1. MgZn3Se4 [P-43m], Re on Zn's site, an ordered alloy: r2SCAN with HSE06 band edges zero-phonon line for electron capture in charge state +2 1.82 eV, Franck–Condon relaxation energy on electron trapping by the +2 charge state 0.23 eV, ⟨ħω⟩ (e⁻ capture, initial q = +2) 26 meV, Huang–Rhys factor (lower bound) for electron capture in the +2 charge state 8.7, classical energy barrier to non-radiative electron capture by the defect in charge state +2 2.78 eV, PL band width W(300 K) for electron capture by the +2 state 0.27 eV